With r²SCAN, we obtain for a neutral Mn vacancy defect (12-fold site) in Mn4C [Pm-3m, no. 221] (40-atom cell) an average nearest-neighbor outward relaxation at the defect site of 0.019 Å and a maximum change in position of a host atom of 0.019 Å.

Calculations on a neutral In vacancy defect in Hf3Rh4In [R-3m, no. 166] (32-atom cell) with r²SCAN yield an average nearest-neighbor outward relaxation at the defect site of -0.021 Å and a maximum change in position of a host atom of 0.076 Å.

With GGA-PBEsol, we obtain for a neutral Bi-on-Co antisite in La2CoZnBi [P4/mmm, no. 123] (30-atom cell) an average nearest-neighbor outward relaxation at the defect site of 0.246 Å and a maximum change in position of a host atom of 0.258 Å.

Calculations on a neutral Na-on-K antisite (next to 4 As, 3 K, 3 Na and 1 Rb) in RbK3Na2As2 [P3m1, no. 156] (32-atom cell) with r²SCAN yield an average nearest-neighbor outward relaxation at the defect site of -0.059 Å and a maximum change in position of a host atom of 0.103 Å.

Calculations on a neutral Hg-on-Se antisite in ordered Hg0.5Zn0.5Se [P-4m2, no. 115] (32-atom cell) with HSE yield an average nearest-neighbor outward relaxation at the defect site of 0.074 Å and a maximum change in position of a host atom of 0.729 Å.

With r²SCAN, we obtain for a neutral Se vacancy (site 2 of 2) in Sc5Se4S [Immm] (30-atom cell) an average nearest-neighbor outward relaxation at the defect site of -0.037 Å and a maximum change in position of a host atom of 0.084 Å.

With r2SCAN+D3(BJ), we obtain for a neutral Ga vacancy (site 1 of 4) in Ga4Al4TeSe7 [P3m1] (48-atom cell) an average nearest-neighbor outward relaxation at the defect site of -0.642 Å and a maximum change in position of a host atom of 2.288 Å.

With r²SCAN, we obtain for a neutral Sr vacancy in Ba3Sr3AgZn2 [P31m] (27-atom cell) an average nearest-neighbor outward relaxation at the defect site of 0.360 Å and a maximum change in position of a host atom of 0.555 Å.

With r²SCAN, we obtain for a neutral Al vacancy defect (site 1 of 2) in HgAl2S4 [I-4, no. 82] (35-atom cell) an average nearest-neighbor outward relaxation at the defect site of -0.095 Å and a maximum change in position of a host atom of 0.602 Å.

With r2SCAN+rVV10, we obtain for a neutral Ni-on-Se antisite in NbNi2Te2Se [P-1, no. 2] (36-atom cell) an average nearest-neighbor outward relaxation at the defect site of -0.032 Å and a maximum change in position of a host atom of 0.090 Å.

Calculations on a neutral As vacancy defect in LiBeAs [P6_3mc, no. 186] (72-atom cell) with r²SCAN yield an average nearest-neighbor outward relaxation at the defect site of -0.080 Å and a maximum change in position of a host atom of 0.536 Å.

With r²SCAN, we obtain for a neutral Ti vacancy in TiAl5 [Cmmm] (36-atom cell) an average nearest-neighbor outward relaxation at the defect site of -0.014 Å and a maximum change in position of a host atom of 0.077 Å.